Calculated properties

Mg2CaLa3 (P4/mmm) by PBEsol => incompressibility 30 GPa